DFT-r2SCAN run on amorphous In-Zn oxide (In:Zn = 1:3), Zn atom (bonded to 4 O at 1.91 to 2.03 Å), defect-free, quenched sample 7 (remark: such values missed their lab check; a learned potential made the glass) finished: ⁶⁷Zn quadrupole coupling constant (C_Q) = -15.8 MHz, quadrupolar asymmetry parameter η_Q = 0.81
PBEsol at r2SCAN's lattice run on ZnTe (zinc telluride), P_{Te}-H_{i} complex, charge 0, C3v symmetry, local vibrational mode: the 3rd highest of 7 found about its light atoms, 2-fold degenerate (remark: the defect has a further local mode, which wasn't calculated) finished: harmonic frequency calculated in the 64-atom host supercell with one k-point = 316 1/cm
DFT-r2SCAN run on α-aluminum oxide (space group R-3c), La_{Al}-La_{Al} complex, in the q = 0 charge state finished: Bader atomic charge at a single O site (distance to defect centre: 3.0 Å) = -1.62 e, Bader atomic charge at a single O site (distance to defect centre: 3.1 Å) = -1.62 e, Bader charge on a single O atom at 3.5 Å from the defect centre, the lower of 2 distinct values there = -1.67 e, Bader charge on a single O atom at 3.5 Å from the defect centre, the higher of 2 distinct values there = -1.58 e, mean Bader charge on 2 O atoms at 3.7 Å from the defect centre = -1.60 e, Bader atomic charge at a single O site (distance to defect centre: 4.0 Å) = -1.66 e
HISS run on bixbyite indium(III) oxide (space group Ia-3), Zn_{In}-H_{i} complex, In sublattice position coordinated by 6 O atoms, mean separation 2.19 Å, total spin magnetization 1 μB (charge state +1), 0 μB (charge state 0), metastable state of the +1 defect (remark: such values missed their lab check) finished: full width at half maximum of the emission band at 0 K for electron capture at charge +1 = 0.54 eV